Calculated properties

With DFT (LDA), we obtain for a sheet of TaS2 (under an in-plane biaxial strain of +0.8%) a lowest zone-center optical phonon frequency (negative if imaginary) of 223.8 cm-1.
Calculations on Co3Pt2 (space group C2/m) with EAM (force field) yield a lowest zone-center optical phonon frequency (negative if imaginary) of 100.6 cm-1.